At the DFT-PBEsol level, Cd4 Hg2 S3 Se3 [P3m1, No. 156] (under 3 GPa pressure) (remark: doubtful: the gap is so narrow that the bands may be crossed or inverted) shows a calculated smallest direct gap of 0.110 eV.
At the DFT (LDA) level, C7 Si1 Sn8 [P3m1, No. 156] (under 2 GPa pressure) shows a mean density of states in a window of roughly ±0.4 eV centred on EF of 0.268 states/eV per atom.
According to DFT (r2SCAN), O1 Rb1 S2 V2 [P4/mmm, No. 123] (at the lattice parameters of CsV2S2O) has a transverse elastic wave velocity in the polycrystal of 2.912 km/s and a θD from the mean sound velocity of 354.5 K.
According to DFT (r2SCAN), Ag4 Au1 Ni1 Sn2 [Amm2, No. 38] (remark: doubtful: it includes the strain energy of another functional's geometry) has an E_f of 0.1 eV/atom.
At the hybrid DFT (HSE06) level, Hf1 Sc2 Zn6 Zr3 [I4mm, No. 107] (ε_biax = +2% in the (001) plane, all other strains zero) shows a mean density of states in a window of roughly ±0.4 eV centred on EF of 0.506 states/eV per atom.
According to PET-MAD-S 1.6+D3(BJ) (machine-learned potential), Hg4 Mg2 S1 Se5 [P3m1, No. 156] has a bulk modulus B of 50 GPa.
At the rev-vdW-DF2 level, tin monophosphide [Cmc21, No. 36] (remark: doubtful) shows an electron effective mass of 0.11 m_0.
According to DFT (r2SCAN), Cr4 Ga1 Mg1 [P4/nmm, No. 129] (at the lattice parameters of Cr4AlGa) (remark: doubtful: the cells may be in different spin or electronic states, so their differences needn't come from the stated change) has a bulk modulus B of 190 GPa.
At the DFT-PBEsol level, Pt3 Re1 Si4 Y2 [P-4m2, No. 115] (+1.5% (001) biaxial strain) shows a mean density of states in a window of roughly ±0.2 eV centred on EF of 0.371 states/eV per atom, an energy relative to the unstrained structure of 5.863 meV atom⁻¹ and an average in-plane stress (σxx + σyy)/2 (tensile > 0) of 3.726 GPa.
According to PET-OMat-S (machine-learned potential), Hf1 Mo1 Si1 [P-62m, No. 189] has a V/N of 17 Å3/atom.
According to PBEsol+DMFT, Mn1 P1 Se4 [C2/m, No. 12] has a largest long-lived d-shell local moment in the paramagnetic state of 2.562 μ_B and a max. d-shell μ_inst of 2.932 μ_B.
At the SCAN+rVV10 level, Fe5 Pt3 [I4/mmm, No. 139] (at the lattice parameters of Fe5Co3) shows a net spin moment of 2.0 μ_B/atom.
According to optB86b-vdW, P3 Se4 [R-3m, No. 166] (remark: doubtful: it includes the strain energy of another functional's geometry) has an E_f of 0.1 eV/atom.
According to DFT (r2SCAN), osmium tetraphosphide [C2221, No. 20] has an E_f of -0.4 eV/atom.
According to DFT (r2SCAN), Co2 Ge4 Pt1 [R-3m, No. 166] has a mean density of states in a window of roughly ±0.2 eV centred on EF of 0.461 states/eV per atom.
At the HSE03 level, Cr1 N6 Nb3 Zr2 [P3m1, No. 156] (antiferromagnetic order between adjacent (10-10) planes) (remark: doubtful: it includes the strain energy of another functional's geometry) shows a ΔE vs. ferromagnetic start of 64.34 meV per Cr atom.
At the rVV10 level, C6H6N2O2 [Pna21, No. 33] (under 4 GPa pressure) shows a calculated bandgap of 2.4 eV.
At the vdW-DF-C09 level, Cu4 Hf1 Zn1 [F-43m, No. 216] shows a mean density of states in a window of roughly ±0.2 eV centred on EF of 0.195 states/eV per atom.
At the MGGAC level, Sr2 Te3 [P-1, No. 2] (at the lattice parameters of Sr2Se3) (remark: doubtful) shows a reciprocal of the direction-averaged inverse hole effective mass of 0.242 m_0.
According to revTPSS, Ca1 Ge1 Pd1 Sn1 [R3m, No. 160] has a mean density of states in a window of roughly ±0.2 eV centred on EF of 0.424 states/eV per atom and an average electron speed at the Fermi level of 5.493 10⁵ m/s.
According to MS2, Na2ZnSiSe4 [I-4] (at 2 GPa) has an electron effective mass of 0.24 m_0.
According to SCAN+rVV10, uranium trioxide [P6/mmm, No. 191] has a reciprocal of the direction-averaged inverse hole effective mass of 0.778 m_0.
At the DFT-PBEsol level, Mn2 N1 Rh1 [P-6m2, No. 187] shows a mean density of states in a window of roughly ±0.2 eV centred on EF of 1.148 states/eV per atom and an average electron speed at the Fermi level of 2.759 10⁵ m/s.
According to DFT (r2SCAN), Nb1 Ta2 V4 W2 [C2/m, No. 12] (at the lattice parameters of Ta2NbW2Mo4) has a mean density of states in a window of roughly ±0.2 eV centred on EF of 1.326 states/eV per atom.
According to BLYP, ilmenite-type ZnTiO3 [R-3] has a reciprocal of the direction-averaged inverse hole effective mass of 1.541 m_0.
According to DFT (LDA), B1 Ni4 Si1 [P4/mmm, No. 123] has a V/N of 10 Å3/atom.
At the DFT-PBEsol level, Hf3 N4 Zr2 [C2/m, No. 12] (+2.4% (001) biaxial strain) shows a mean density of states in a window of roughly ±0.2 eV centred on EF of 0.424 states/eV per atom, an energy relative to the unstrained structure of 18.88 meV atom⁻¹ and an average in-plane stress (σxx + σyy)/2 (tensile > 0) of 9.484 GPa.
At the DFT-PBEsol level, As2 Cu3 La1 [P-3m1, No. 164] (remark: without LO-TO splitting) shows a highest optical phonon frequency at Γ of 205 cm^-1.
According to PET-OMat-S (machine-learned potential), Ir1 Rb1 S2 [P63/mmc, No. 194] has a V/N of 21 Å3/atom.
According to DFT (r2SCAN), AuCu I (uniaxial strain ∥ [110]: +1.6%) has a mean density of states in a window of roughly ±0.2 eV centred on EF of 0.287 states/eV per atom, an energy relative to the unstrained structure of 0.517 meV atom⁻¹ and a σ (uniaxial, tension positive) of -0.080 GPa.
According to DFT-PBEsol, Ag1 La4 S7 [C2/m, No. 12] has a V/N of 24 Å3/atom.
At the DFT-PBEsol level, In1 Sb1 Te2 [P4/mmm, No. 123] shows a configurational energy (R-3m ordering taken as zero) of 2.975 meV atom⁻¹.